DFT results

| compound | case | functional | remark | result |
|---|---|---|---|---|
| clean TiN(100) | inhibitor layer of benzotriazole (bound by benzotriazole → C6H4N3* + ½ H2), simulation cell cross-section 1.78 nm² | RPBE//r2SCAN+rVV10 | r2SCAN+rVV10 missed its lab check on layers' densities and losses; its electronic state is in doubt | reaction energy per added molecule (from 3.4 to 3.9 per nm²) 0.14 eV; reaction energy per added molecule (from 3.9 to 4.5 per nm²) 1.11 eV; reaction energy per added molecule (from 4.5 to 5 per nm²) 2.96 eV; reaction energy per added molecule (from 5 to 5.6 per nm²) 4.80 eV |
| bare (110) face of molybdenum | inhibitor layer of diethyl sulfide (bound by Et2S → C2H5S* + C2H5*), simulation cell cross-section 1.54 nm² | RPBE//r2SCAN+rVV10 | r2SCAN+rVV10 missed its lab check on layers' densities and losses | reaction energy per added molecule (from 0 to 0.7 per nm²) -2.16 eV; reaction energy per added molecule (from 0.7 to 1.3 per nm²) -1.91 eV; reaction energy per added molecule (from 1.3 to 2 per nm²) -1.36 eV; reaction energy per added molecule (from 2 to 2.6 per nm²) -0.99 eV; reaction energy per added molecule (from 2.6 to 3.3 per nm²) 1.66 eV |
| 4H-SiC(0001), with one OH on each top Si atom | ordered monolayer of the silanetriol C8H20O3Si (O-H* + R-Si(OH)3 → O-Si(OH)2R* + H2O, R = octyl) | optB88-vdW on rev-vdW-DF2 geometries | not checked against measurements; on the hexagonally stacked one of this polytype's two terraces; the silanes aren't cross-linked; a small difference, which magnifies errors | reaction energy per added molecule (on going from 3.49 to 4.07 per nm², negative if favourable) -1.6 eV; reaction energy per added molecule (on going from 4.07 to 4.88 per nm², negative if favourable) 2.1 eV |
| a-Al2O3 slab with 7.2 surface OH per nm² | inhibitor layer of 2,2,6,6-tetramethyl-3,5-heptanedione (enol) (bound by Hthd + OH* → C11H19O2* + H2O), simulation cell cross-section 1.11 nm² | rev-vdW-DF2//r2SCAN+rVV10 | r2SCAN+rVV10 missed its lab check on layers' densities and losses; one patch of a glass that a learned potential made; the slab has a lower form | reaction energy per added molecule (from 0 to 0.9 per nm²) -0.76 eV; reaction energy per added molecule (from 0.9 to 1.8 per nm²) -0.73 eV; reaction energy per added molecule (from 1.8 to 2.7 per nm²) 3.52 eV |
| SiO2(0001) (α-quartz, 9.7 geminal SiOH/nm²) | ordered monolayer of the aminosilane C22H49NSi (O-H* + R-SiMe2(NMe2) → O-SiMe2R* + HNMe2, R = octadecyl) | r2SCAN+rVV10 on rev-vdW-DF2 geometries | not checked against measurements; a small difference, which magnifies errors | reaction energy per added molecule (on going from 1.95 to 2.44 per nm², negative if favourable) -1.4 eV; reaction energy per added molecule (on going from 2.44 to 3.25 per nm², negative if favourable) -0.4 eV |
| Cu(111) (clean surface) | ordered monolayer of the carboxylic acid C3H6O2 (R-COOH → RCOO* + ½ H2, R = ethyl) | r2SCAN+rVV10 on rev-vdW-DF2 geometries | not checked against measurements; a small difference, which magnifies errors | reaction energy per added molecule (on going from 3.64 to 4.55 per nm², negative if favourable) -1.1 eV; reaction energy per added molecule (on going from 4.55 to 5.21 per nm², negative if favourable) -0.8 eV |
| pristine m-WO3(001) | ordered monolayer of the phosphonic acid C12H24F3O3P (R-PO(OH)2 → RPO3H* + H*, R = 12,12,12-trifluorododecyl, H* on a surface anion) | BEEF-vdW on rev-vdW-DF2 geometries | not checked against measurements; a small difference, which magnifies errors; at one density or more, protons moved, so the layer isn't quite the equation's product | reaction energy per added molecule (on going from 1.84 to 3.69 per nm², negative if favourable) -1.9 eV |
| amorphous HfO2 with 6.7 OH per nm² | inhibitor layer of acetic acid (bound by AcOH + OH* → C2H3O2* + H2O), 1.19 nm² cell | rev-vdW-DF2//r2SCAN+rVV10 | r2SCAN+rVV10 missed its lab check on layers' densities and losses; one patch of a glass that a learned potential made | reaction energy per added molecule (from 5 to 5.9 per nm²) 0.12 eV; reaction energy per added molecule (from 5.9 to 6.7 per nm²) 0.23 eV |